LaPdAlGa [C2/m, No. 12] (superlattice period 2 + 2) was studied in r2SCAN, where its formation energy from the elements equals -0.82 eV/atom.
Sc4Au2TlCd [P4/mmm, No. 123] (superlattice period 2 + 2) was studied in r2SCAN, where its formation energy from the elements equals -0.61 eV/atom.
Within r2SCAN, ScCu2Ag2Sn [Imm2, No. 44] (superlattice period 1 + 1) is found to have a formation energy from the elements of -0.10 eV/atom.
Fe2Pt3Ni [P4/mmm, No. 123] was studied in PBEsol, where its formation energy from the elements equals -0.17 eV/atom.
Within LDA, YNi2B2C [I4/mmm, No. 139] (remark: doubtful: it includes the strain energy of another functional's geometry) is found to have a formation energy from the elements of -0.57 eV/atom.
Nb5Cu [Cmmm] was studied in PBEsol, where its formation energy from the elements equals 0.06 eV/atom.
Pb2HfZrO6 [Amm2, No. 38] (superlattice period 1 + 1) was studied in LAK (remark: doubtful: it includes the strain energy of another functional's geometry), where its formation energy from the elements equals -2.87 eV/atom.
Within r2SCAN, CaRu2Ni3 [P6/mmm, No. 191] is found to have a formation energy from the elements of 0.11 eV/atom.